DFT results

compound	symmetry	case	functional	remark	result
ZnS	P3m1	at 300 K	DFT-r2SCAN	-	median mean free path of heat-carrying phonons 340 nm; median heat-carrier speed 2.7 km s⁻¹; thermal-conductivity-weighted median phonon lifetime 130 ps
RhAsP	P21/c	electrons	HSE06 with spin–orbit coupling	-	maximum power factor divided by relaxation time at 300 K 39 ×10¹⁰ W/(m K² s); maximum power factor divided by relaxation time at 600 K 80 ×10¹⁰ W/(m K² s); maximum power factor divided by relaxation time at 900 K 100 ×10¹⁰ W/(m K² s)
triclinic Ba$_{2}$P$_{2}$TeO$_{9}$	P$\bar{1}$, no. 2	T = 600 K	DFT-r2SCAN	-	median mean free path of heat-carrying phonons 9.5 nm; median heat-carrier speed 2.4 km s⁻¹; thermal-conductivity-weighted median phonon lifetime 3.2 ps
calcium ferrite-type CaAl2O4	Pnma	holes	HSE06 with spin–orbit coupling	-	Seebeck coefficient S at T = 300 K and doping concentration 1e+18 cm⁻³ 616 μV/K; Seebeck coefficient S at T = 300 K and doping concentration 1e+19 cm⁻³ 418 μV/K; Seebeck coefficient S at T = 300 K and doping concentration 1e+20 cm⁻³ 228 μV/K; Seebeck coefficient S at T = 300 K and doping concentration 1e+21 cm⁻³ 86 μV/K
orthorhombic Cu$_{2}$SiO$_{3}$	Imm2, no. 44	conduction-band electrons	HSE06 with spin–orbit coupling	-	Seebeck coefficient S at T = 600 K and doping concentration 1e+18 cm⁻³ -514 μV/K; Seebeck coefficient S at T = 600 K and doping concentration 1e+19 cm⁻³ -317 μV/K; Seebeck coefficient S at T = 600 K and doping concentration 1e+20 cm⁻³ -139 μV/K
orthorhombic CaAl$_{2}$S$_{4}$	Cccm, no. 66	T = 300 K	DFT-r2SCAN	-	κ-weighted median phonon group velocity for transport along the least conductive direction 2.1 km s⁻¹; median relaxation time of heat-carrying phonons along the lowest-κ direction 4.4 ps
monoclinic Ba$_{2}$CaAg$_{2}$S$_{4}$	C2/m, no. 12	-	r2SCAN+rVV10	-	rms vibrational amplitude of Ag in the a direction at 298 K 0.144 Å; rms displacement of Ag along the b axis at 298 K 0.135 Å; root mean square atomic displacement (Ag, ∥ c, 298 K) 0.146 Å; rms vibrational amplitude of Ba in the a direction at 298 K 0.098 Å; rms displacement of Ba along the b axis at 298 K 0.100 Å; root mean square atomic displacement (Ba, ∥ c, 298 K) 0.102 Å
monoclinic Ag$_{3}$PdF$_{7}$	Cm, no. 8	-	DFT-r2SCAN	-	largest phonon frequency in the Brillouin zone 578 1/cm; highest LO phonon frequency at Γ 578 1/cm; DOS-weighted average phonon frequency ω$_{av}$ 220 1/cm; T$_{D}$ derived from the average phonon frequency 422 K; width of the widest forbidden frequency range between phonon bands 98 1/cm; zero-point energy correction 40.9 meV atom⁻¹
VW2Se2S4	P3m1	-	r2SCAN+U+rVV10 and HSE06	-	ε(0) 11.7
Cd4OS3	Pmn21	-	r2SCAN with spin–orbit coupling	The undoped crystal's own electrons and holes change the coefficient by 10 μV/K or more up to 10¹⁸ per cm³ at 900 K, and the second set's often at heavier doping and lower temperature too. Those values hang on the gap, and on giving electrons and holes the same relaxation time. r2SCAN usually makes a gap too narrow. HSE06 gives these bands a gap of 1.77 eV	σ/τ (undoped, 600 K) 8.7e-05 ×10¹⁸ per Ω m s; σ/τ (undoped, 900 K) 0.0067 ×10¹⁸ per Ω m s
Sr2Mg2P3	C2/m	holes	r2SCAN with spin–orbit coupling	The undoped crystal's own electrons and holes change the coefficient by 10 μV/K or more up to 10¹⁹ per cm³ at 900 K, and the second set's often at heavier doping and lower temperature too. Those values hang on the gap, and on giving electrons and holes the same relaxation time. r2SCAN usually makes a gap too narrow. HSE06 gives these bands a gap of 1.10 eV	Seebeck coefficient S at T = 300 K and doping concentration 1e+18 cm⁻³ 510 μV/K; Seebeck coefficient S at T = 300 K and doping concentration 1e+19 cm⁻³ 314 μV/K; Seebeck coefficient S at T = 300 K and doping concentration 1e+20 cm⁻³ 139 μV/K; Seebeck coefficient S at T = 300 K and doping concentration 1e+21 cm⁻³ 14 μV/K
orthorhombic C$_{12}$H$_{8}$Br$_{2}$FeN$_{4}$	Pnnm, no. 58	-	r2SCAN+rVV10	has imaginary modes; without LO-TO splitting	maximum zone-center phonon frequency (no LO-TO splitting) 3225 1/cm